Computed values

With r2SCAN+rVV10, we obtain for the etch step (*O)2Si(OH)2 + HCOOH(g) → (*O)Si(OCHO)(OH)2 + *OH (HCOOH breaking the Si-O back bond) on α-quartz SiO2(0001) with a silanol number of 9.7 OH/nm² (all geminal) (1.44 nm² surface cell) a Si–O distance of the newly created bond at the product geometry of 1.67 angstrom and an O–H distance of the newly created bond at the product geometry of 0.98 angstrom.

With r2SCAN+rVV10, we obtain for the etch step (*Si)3Si(NH2) + H2O(g) → (*Si)2Si(NH2)(OH) + *SiH (H2O breaking the Si-Si back bond) on Si(111), with one H on each top Si atom (1.15 nm² cell) a Si–O distance of the newly created bond at the product geometry of 1.67 angstrom and a Si–H distance of the newly created bond at the product geometry of 1.49 angstrom.

With r2SCAN+rVV10, we obtain for the reaction O-H* + Si3H8 → O-SiH(SiH3)2* + H2 on amorphous Al2O3 with 7.2×10¹⁴ OH/cm² (1.11 nm² supercell) (remark: one patch of a glass that a learned potential made; other bonds change too; the slab has a lower form) a length of the Si-O bond created by the reaction, measured in the product of 1.67 angstrom.

With r2SCAN+rVV10, we obtain for the etch step (*Ge)(*GeH)(*Si)SiH + H2O2(g) → (*Ge)(*GeH)SiH(OH) + *Si(OH) (H2O2 breaking the Si-Si back bond) on Si0.5Ge0.5(100)-(2×1), with one H on each dimer atom (at the Si that starts bonded to H at 1.49, Si at 2.36, Ge at 2.40 and Ge at 2.45 Å, whose 2.36 Å bond breaks, 1.22 nm² cell) (remark: one random arrangement of the alloy) a length of the new Si-O bond in the product (shorter of two) of 1.68 Å and a length of the new Si-O bond in the product (longer of two) of 1.69 Å.